Computed values

Calculations on an Ag-for-Cu substitution (Ag<sub>Cu</sub>) (site 3 of 3) in Sn<sub>2</sub>CuAu (space group P3m1, #156) (1 of 9 replaced) with MACE-MPA-0 (machine-learned potential) yield a substitution energy of 0.20 eV.